Computed values

1. α-KHF2 (I4/mcm), -1.5% uniaxial strain along [100]: DFT (PBEsol) computed smallest valence-to-conduction band gap at the same k-point 6.859 eV
2. VMoTe2 (P-3m1): r2SCAN meta-GGA (remark: doubtful: it includes the strain energy of another functional's geometry) formation energy -0.1 eV/atom
3. TaWS3Se (P3m1): DFT (PBEsol) (remark: doubtful: it includes the strain energy of another functional's geometry) formation energy -1.0 eV/atom
4. HfSiO4 (P2_1): DFT (PBE) (remark: doubtful: it includes the strain energy of another functional's geometry) formation energy -3.0 eV/atom; vs expt.: HfSiO4 (hafnon (zircon structure), I41/amd): formation enthalpy -2050.6 kJ/mol (298 K, drop solution calorimetry)